{"compound": "(C₃H₆O)(Br₂)", "space_group": "C2/c", "method": "r²SCAN+rVV10", "principal component of the electric field gradient at the oxygen site [×10²¹ V/m²]": -13.6, "electric field gradient asymmetry η at the oxygen nucleus": 0.14, "absolute value of the nuclear quadrupole coupling constant of oxygen [MHz]": 8.42, "highest nuclear quadrupole resonance frequency of oxygen [MHz]": 2.52, "principal component of the electric field gradient at the bromine site [×10²¹ V/m²]": 98.9, "electric field gradient asymmetry η at the bromine nucleus": 0.02}
{"compound": "Sr₄SbAs", "space_group": "P4/mmm", "method": "r²SCAN+rVV10", "principal component of the electric field gradient at the strontium site [×10²¹ V/m²]": -0.52, "electric field gradient asymmetry η at the strontium nucleus": 0.34, "absolute value of the nuclear quadrupole coupling constant of strontium [MHz]": 3.83, "highest nuclear quadrupole resonance frequency of strontium [MHz]": 0.632, "principal component of the electric field gradient at the antimony site [×10²¹ V/m²]": 0.21, "electric field gradient asymmetry η at the antimony nucleus": 0.00}
{"compound": "CaC₂O₄ (calcium oxalate)", "space_group": "C2/m", "method": "DFT-r2SCAN", "principal component of the electric field gradient at the calcium site [×10²¹ V/m²]": -1.83, "electric field gradient asymmetry η at the calcium nucleus": 0.17, "absolute value of the nuclear quadrupole coupling constant of calcium [MHz]": 1.81, "highest nuclear quadrupole resonance frequency of calcium [MHz]": 0.386}
{"compound": "K4BaV6O18", "space_group": "R3c", "method": "DFT-r2SCAN", "principal component of the electric field gradient at the barium site [×10²¹ V/m²]": 9.09, "electric field gradient asymmetry η at the barium nucleus": 0.00, "absolute value of the nuclear quadrupole coupling constant of barium [MHz]": 51.9, "highest nuclear quadrupole resonance frequency of barium [MHz]": 25.9}
{"compound": "HfPtSi", "space_group": "Pnma", "method": "DFT-r2SCAN", "principal component of the electric field gradient at the hafnium site [×10²¹ V/m²]": -9.29, "electric field gradient asymmetry η at the hafnium nucleus": 0.01, "absolute value of the nuclear quadrupole coupling constant of hafnium [MHz]": 757, "highest nuclear quadrupole resonance frequency of hafnium [MHz]": 162, "principal component of the electric field gradient at the silicon site [×10²¹ V/m²]": 1.89, "electric field gradient asymmetry η at the silicon nucleus": 0.06}
{"compound": "C10H5BrO3", "space_group": "P-1", "method": "r²SCAN+rVV10", "principal component of the electric field gradient at the bromine site [×10²¹ V/m²]": 76.7, "electric field gradient asymmetry η at the bromine nucleus": 0.11, "absolute value of the nuclear quadrupole coupling constant of bromine [MHz]": 573, "highest nuclear quadrupole resonance frequency of bromine [MHz]": 287}
{"compound": "Ba₃GaAlGe₂", "space_group": "Imm2", "method": "DFT-r2SCAN", "principal component of the electric field gradient at the gallium site [×10²¹ V/m²]": -3.43, "electric field gradient asymmetry η at the gallium nucleus": 0.01, "absolute value of the nuclear quadrupole coupling constant of gallium [MHz]": 14.2, "highest nuclear quadrupole resonance frequency of gallium [MHz]": 7.09, "principal component of the electric field gradient at the aluminum site [×10²¹ V/m²]": -0.88, "electric field gradient asymmetry η at the aluminum nucleus": 0.64}
{"compound": "CrSiSe₃", "space_group": "R-3", "method": "r²SCAN+rVV10", "principal component of the electric field gradient at the selenium site [×10²¹ V/m²]": 20.3, "electric field gradient asymmetry η at the selenium nucleus": 0.30}
{"compound": "Zr2Ni2In", "space_group": "P4/mbm", "method": "DFT-r2SCAN", "principal component of the electric field gradient at the zirconium site [×10²¹ V/m²]": 5.97, "electric field gradient asymmetry η at the zirconium nucleus": 0.59, "absolute value of the nuclear quadrupole coupling constant of zirconium [MHz]": 25.4, "highest nuclear quadrupole resonance frequency of zirconium [MHz]": 7.19, "principal component of the electric field gradient at the nickel site [×10²¹ V/m²]": 4.99, "electric field gradient asymmetry η at the nickel nucleus": 0.65}
{"compound": "C8H11ClCuN2O3S", "space_group": "P-1", "method": "r²SCAN+rVV10", "principal component of the electric field gradient at the copper site [×10²¹ V/m²]": -12.4, "electric field gradient asymmetry η at the copper nucleus": 0.07, "absolute value of the nuclear quadrupole coupling constant of copper [MHz]": 65.9, "highest nuclear quadrupole resonance frequency of copper [MHz]": 33.0, "principal component of the electric field gradient at the sulfur site [×10²¹ V/m²]": 3.05, "electric field gradient asymmetry η at the sulfur nucleus": 0.53}
{"compound": "Ta3NbSe2", "space_group": "P4mm", "method": "r²SCAN+rVV10", "principal component of the electric field gradient at the niobium site [×10²¹ V/m²]": 1.04, "electric field gradient asymmetry η at the niobium nucleus": 0.00, "absolute value of the nuclear quadrupole coupling constant of niobium [MHz]": 8.02, "highest nuclear quadrupole resonance frequency of niobium [MHz]": 1.34}
{"compound": "Co2Ni3Cu", "space_group": "P-3m1", "method": "DFT-r2SCAN", "principal component of the electric field gradient at the nickel site [×10²¹ V/m²]": 2.07, "electric field gradient asymmetry η at the nickel nucleus": 0.35, "absolute value of the nuclear quadrupole coupling constant of nickel [MHz]": 8.10, "highest nuclear quadrupole resonance frequency of nickel [MHz]": 4.13, "principal component of the electric field gradient at the copper site [×10²¹ V/m²]": 1.58, "electric field gradient asymmetry η at the copper nucleus": 0.00}
{"compound": "Ca₇Pd₃", "space_group": "P6₃mc", "method": "DFT-r2SCAN", "principal component of the electric field gradient at the palladium site [×10²¹ V/m²]": 4.17, "electric field gradient asymmetry η at the palladium nucleus": 0.13, "absolute value of the nuclear quadrupole coupling constant of palladium [MHz]": 66.5, "highest nuclear quadrupole resonance frequency of palladium [MHz]": 19.9}
{"compound": "Nb₄GeC₂Sb", "space_group": "P-6m2", "method": "DFT-r2SCAN", "principal component of the electric field gradient at the germanium site [×10²¹ V/m²]": -12.8, "electric field gradient asymmetry η at the germanium nucleus": 0.00, "absolute value of the nuclear quadrupole coupling constant of germanium [MHz]": 60.6, "highest nuclear quadrupole resonance frequency of germanium [MHz]": 10.1, "principal component of the electric field gradient at the carbon site [×10²¹ V/m²]": 0.08, "electric field gradient asymmetry η at the carbon nucleus": 0.00}
{"compound": "SmPdSb", "space_group": "P6₃/mmc", "method": "DFT-r2SCAN", "principal component of the electric field gradient at the palladium site [×10²¹ V/m²]": 10.5, "electric field gradient asymmetry η at the palladium nucleus": 0.00, "absolute value of the nuclear quadrupole coupling constant of palladium [MHz]": 168, "highest nuclear quadrupole resonance frequency of palladium [MHz]": 50.4, "principal component of the electric field gradient at the antimony site [×10²¹ V/m²]": -7.43, "electric field gradient asymmetry η at the antimony nucleus": 0.00}
{"compound": "MgNiZn", "space_group": "I4mm", "method": "DFT-r2SCAN", "principal component of the electric field gradient at the magnesium site [×10²¹ V/m²]": 0.04, "electric field gradient asymmetry η at the magnesium nucleus": 0.00, "absolute value of the nuclear quadrupole coupling constant of magnesium [MHz]": 0.216, "highest nuclear quadrupole resonance frequency of magnesium [MHz]": 0.065, "principal component of the electric field gradient at the nickel site [×10²¹ V/m²]": 0.24, "electric field gradient asymmetry η at the nickel nucleus": 0.00}
{"compound": "HfCuGa", "space_group": "P6₃mc", "method": "DFT-r2SCAN", "principal component of the electric field gradient at the hafnium site [×10²¹ V/m²]": -19.6, "electric field gradient asymmetry η at the hafnium nucleus": 0.00, "absolute value of the nuclear quadrupole coupling constant of hafnium [MHz]": 1595, "highest nuclear quadrupole resonance frequency of hafnium [MHz]": 342, "principal component of the electric field gradient at the copper site [×10²¹ V/m²]": 0.52, "electric field gradient asymmetry η at the copper nucleus": 0.00}
{"compound": "Na₄Ag₂SbP", "space_group": "Amm2", "method": "DFT-r2SCAN", "principal component of the electric field gradient at the silver site [×10²¹ V/m²]": -19.6, "electric field gradient asymmetry η at the silver nucleus": 0.34, "principal component of the electric field gradient at the antimony site [×10²¹ V/m²]": 7.77, "electric field gradient asymmetry η at the antimony nucleus": 0.89, "absolute value of the nuclear quadrupole coupling constant of antimony [MHz]": 102, "highest nuclear quadrupole resonance frequency of antimony [MHz]": 27.5}
{"compound": "Hf5Co2Au", "space_group": "I4/mcm", "method": "DFT-r2SCAN", "principal component of the electric field gradient at the cobalt site [×10²¹ V/m²]": 3.26, "electric field gradient asymmetry η at the cobalt nucleus": 0.81, "absolute value of the nuclear quadrupole coupling constant of cobalt [MHz]": 33.1, "highest nuclear quadrupole resonance frequency of cobalt [MHz]": 6.59}
{"compound": "SrYCuS₃", "space_group": "Pnma", "method": "DFT-r2SCAN", "principal component of the electric field gradient at the strontium site [×10²¹ V/m²]": 1.60, "electric field gradient asymmetry η at the strontium nucleus": 0.73, "absolute value of the nuclear quadrupole coupling constant of strontium [MHz]": 11.8, "highest nuclear quadrupole resonance frequency of strontium [MHz]": 1.87, "principal component of the electric field gradient at the yttrium site [×10²¹ V/m²]": -1.47, "electric field gradient asymmetry η at the yttrium nucleus": 0.93}
{"compound": "La₂Ag₃AuSn₄", "space_group": "P-4m2", "method": "DFT-r2SCAN", "principal component of the electric field gradient at the lanthanum site [×10²¹ V/m²]": 4.12, "electric field gradient asymmetry η at the lanthanum nucleus": 0.20, "absolute value of the nuclear quadrupole coupling constant of lanthanum [MHz]": 20.5, "highest nuclear quadrupole resonance frequency of lanthanum [MHz]": 4.38}
{"compound": "MoNi₂Pd₆", "space_group": "C2/m", "method": "DFT-r2SCAN", "principal component of the electric field gradient at the molybdenum site [×10²¹ V/m²]": -2.88, "electric field gradient asymmetry η at the molybdenum nucleus": 0.38, "absolute value of the nuclear quadrupole coupling constant of molybdenum [MHz]": 1.53, "highest nuclear quadrupole resonance frequency of molybdenum [MHz]": 0.447, "principal component of the electric field gradient at the nickel site [×10²¹ V/m²]": -3.26, "electric field gradient asymmetry η at the nickel nucleus": 0.38}
{"compound": "CoIn₂Te₄", "space_group": "I-42m", "method": "r²SCAN+rVV10", "principal component of the electric field gradient at the cobalt site [×10²¹ V/m²]": 0.147, "electric field gradient asymmetry η at the cobalt nucleus": 0.52, "absolute value of the nuclear quadrupole coupling constant of cobalt [MHz]": 1.49, "highest nuclear quadrupole resonance frequency of cobalt [MHz]": 0.311, "principal component of the electric field gradient at the indium site [×10²¹ V/m²]": -1.49, "electric field gradient asymmetry η at the indium nucleus": 0.02}
{"compound": "Ca5AgO6", "space_group": "C2/m", "method": "DFT-r2SCAN", "principal component of the electric field gradient at the silver site [×10²¹ V/m²]": -11.0, "electric field gradient asymmetry η at the silver nucleus": 0.09}